Calculated properties

DFT (r2SCAN) run on Sr2MgAg2 in C2/c finished: abs(CQ) for Mg = 3.01 MHz, highest Mg NQR frequency = 0.859 MHz, EFG Vzz (Ag) = 6.53 ×10²¹ V/m², EFG asymmetry parameter η at the Ag site = 0.68
DFT (r2SCAN) run on Sc2Pd2Ga in C2/c finished: abs(CQ) for Pd = 189 MHz, highest Pd NQR frequency = 52.3 MHz, EFG Vzz (Ga) = 2.98 ×10²¹ V/m², EFG asymmetry parameter η at the Ga site = 0.59, abs(CQ) for Ga = 12.3 MHz, highest Ga NQR frequency = 6.50 MHz
DFT (r2SCAN) run on Sc4Pd2CuZn in R-3m finished: abs(CQ) for Zn = 1.83 MHz, highest Zn NQR frequency = 0.550 MHz
DFT (r2SCAN) run on W2Fe5SiB2 in P4/mbm finished: abs(CQ) for B = 0.101 MHz, highest B NQR frequency = 0.058 MHz
DFT (r2SCAN) run on LaTcSi in P4/nmm finished: abs(CQ) for Tc = 48.5 MHz, highest Tc NQR frequency = 8.09 MHz, EFG Vzz (Si) = 0.09 ×10²¹ V/m², EFG asymmetry parameter η at the Si site = 0.00
DFT (r2SCAN) run on CaSbS3 in Pnma finished: abs(CQ) for Sb = 78.0 MHz, highest Sb NQR frequency = 23.4 MHz
DFT (r2SCAN) run on Cu3Zn2Al in Cmmm finished: abs(CQ) for Al = 0.762 MHz, highest Al NQR frequency = 0.218 MHz
DFT (r2SCAN) run on TlFeVSe3 in P2_1/m finished: abs(CQ) for V = 4.00 MHz, highest V NQR frequency = 0.842 MHz
r²SCAN+rVV10 run on Rb2BeGeCl6 in R3m finished: abs(CQ) for Ge = 37.3 MHz, highest Ge NQR frequency = 6.22 MHz
DFT (r2SCAN) run on CrMnP2 in Pmc21 finished: abs(CQ) for Mn = 24.7 MHz, highest Mn NQR frequency = 6.82 MHz
r²SCAN+U run on Ba3NiRu2O9 in P-3m1 finished: abs(CQ) for Ru = 8.48 MHz, highest Ru NQR frequency = 2.54 MHz
DFT (r2SCAN) run on Ba4In2N in I4_1/amd finished: abs(CQ) for N = 0.400 MHz, highest N NQR frequency = 0.300 MHz